Calculated properties

r2SCAN+rVV10 run on rock-salt PbSe [Fm3̄m], Mo_Pb, 1-in-16 replacement (remark: doubtful) finished: ΔE_sub = 2.30 eV
DFT (r2SCAN) run on Ag7Cu2 [P-3m1], Pb substituting for Ag (site 2 of 4), 1 in 28 (remark: doubtful) finished: ΔE_sub = 0.56 eV
DFT (r2SCAN) run on FePd₂O₆ (iron palladium oxide), Pt_Pd in a sheet, 1-in-8 replacement (remark: doubtful: the cells may be in different spin or electronic states, so their differences needn't come from the stated change) finished: ΔE_sub = -0.90 eV
PET-OMat-S (machine-learned potential) run on cubic Pt-In compound PtIn₂ [Fm3̄m], Na_In, 1-in-16 replacement finished: ΔE_sub = 0.42 eV
DFT (r2SCAN) run on orthorhombic CaGe₂O₅, Fe_Ge (6-fold site), 1-in-8 replacement (remark: doubtful) finished: ΔE_sub = 1.70 eV
DFT-PBEsol run on SnSiGe2 [Amm2], Co substituting for Si, 1 in 8 finished: ΔE_sub = 1.13 eV
hybrid DFT (HSE06) run on wurtzite-stannite HgCu₂SiSe₄, Mo_Cu, 1-in-8 replacement (remark: doubtful: it includes the strain energy of another functional's geometry) finished: ΔE_sub = 3.66 eV
SevenNet-0 (machine-learned potential) run on tetragonal Ru-Al compound Ru₂Al₃ [I4/mmm], Fe_Al (next to 6 Al and 8 Ru), 1-in-15 replacement finished: ΔE_sub = 1.82 eV
hybrid DFT (HSE06) run on ThTa2O7 [C2/m], F substituting for O (site 1 of 7), 1 in 28 (remark: doubtful: it includes the strain energy of another functional's geometry) finished: ΔE_sub = 1.12 eV
MACE-MPA-0 (machine-learned potential) run on tetragonal BeAg₂SnS₄ (beryllium silver tin sulfide) [I4̄], Ge_Sn, 1-in-4 replacement finished: ΔE_sub = 0.15 eV
DFT (r2SCAN) run on m-NbLaO₄, Se_O (site 2 of 2), 1-in-16 replacement (remark: doubtful: it includes the strain energy of another functional's geometry) finished: ΔE_sub = 4.67 eV
hybrid DFT (HSE06) run on Ti3Sn [Pm-3m], Cd substituting for Sn, 1 in 8 finished: ΔE_sub = 1.53 eV
MS-B86bl run on tetragonal Co₂HfSi₂ (cobalt hafnium silicide) [I4/mmm], Ca_Hf, 1-in-5 replacement (remark: doubtful: it includes the strain energy of another functional's geometry) finished: ΔE_sub = 1.35 eV
WC run on γ-MnP₄, Ru_Mn (site 2 of 2), 1-in-8 replacement (remark: doubtful: it includes the strain energy of another functional's geometry) finished: ΔE_sub = 0.30 eV
MACE-MPA-0 (machine-learned potential) run on orthorhombic Fe-Co-Pt-Ni compound Fe₄CoPtNi₂ [Pmm2], Cu_Fe (next to 4 Co, 4 Fe, 2 Ni and 2 Pt), 1-in-16 replacement (remark: doubtful: it relaxed to a cell whose proportions differ from the given one's by over 8%) finished: ΔE_sub = 0.16 eV
MACE-MPA-0 (machine-learned potential) run on monoclinic Hg₂CdSTe₂ [Cm], Mg_Cd, 1-in-6 replacement finished: ΔE_sub = -1.15 eV
r2SCAN+D3(BJ)-ATM run on InGa6As7 [Imm2], Be substituting for Ga (site 2 of 3), 1 in 12 finished: ΔE_sub = 0.82 eV
r2SCAN+rVV10 run on tetragonal Mn-Al compound Mn₃Al₄ [I4/mmm], Zn_Mn (8-fold site), 1-in-15 replacement (remark: doubtful: it includes the strain energy of another functional's geometry) finished: ΔE_sub = 0.57 eV
hybrid DFT (HSE06) run on Sc2AlN3 [Pmmn], Zr substituting for Sc (site 2 of 2), 1 in 16 (remark: doubtful: it includes the strain energy of another functional's geometry) finished: ΔE_sub = 0.57 eV
rVV10 run on hexagonal VMoS₃Te [P6̄m2], W_Mo (next to 6 S), 1-in-6 replacement finished: ΔE_sub = 0.19 eV
SevenNet-0 (machine-learned potential) run on monoclinic ZnS (zinc sulfide) [Cm], Si_Zn (site 2 of 5), 1-in-15 replacement finished: ΔE_sub = 1.99 eV
DFT-PBEsol run on post-perovskite MgGeO₃, Co_Ge, 1-in-6 replacement finished: ΔE_sub = 2.45 eV
DFT (r2SCAN) run on Zr4MoIn3 [P4/mmm], Ta substituting for Zr (13-fold site), 1 in 16 finished: ΔE_sub = 0.37 eV
r2SCAN+SOC run on PdIn [Pm-3m], Ta substituting for In, 1 in 16 (remark: doubtful: it includes the strain energy of another functional's geometry) finished: ΔE_sub = 1.32 eV
hybrid DFT (HSE06) run on Sc3Ni2In4 [P-6], Ga substituting for In (11-fold site), 1 in 12 finished: ΔE_sub = -0.34 eV
DFT (r2SCAN) run on monoclinic GeSiN₂O [Pc], P_N (site 1 of 4), 1-in-16 replacement (remark: doubtful: the cell isn't fully relaxed) finished: ΔE_sub = 3.75 eV
PET-OMat-S (machine-learned potential) run on rhombohedral NaBiF₆ (sodium bismuth fluoride) [R3̄], Ba_Na, 1-in-4 replacement finished: ΔE_sub = -4.36 eV
DFT-PBEsol run on trigonal BaSbAs [P3m1], Al_As, 1-in-9 replacement (remark: doubtful: the cells may differ in a second way, such as a distortion that only some of them made, so their differences needn't come from the stated change) finished: ΔE_sub = 0.82 eV
mBEEF run on hexagonal Zn₂Mo₃O₈ (zinc molybdenum oxide) [P6₃mc], Si_O (next to 2 Mo and 1 Zn), 1-in-16 replacement (remark: doubtful: it includes the strain energy of another functional's geometry) finished: ΔE_sub = 4.18 eV
AM05 run on tetragonal Al₂InAs₂Sb [I4̄m2], Ge_As, 1-in-10 replacement (remark: doubtful: it includes the strain energy of another functional's geometry) finished: ΔE_sub = 1.30 eV
MACE-MPA-0 (machine-learned potential) run on VPd5As [P4/mmm], Sn substituting for As, 1 in 4 finished: ΔE_sub = 0.04 eV
DFT-PBEsol run on tetragonal Sr-Mg-In compound SrMg₂In₉ [P4/mmm], Li_Mg, 1-in-8 replacement (remark: doubtful) finished: ΔE_sub = -0.37 eV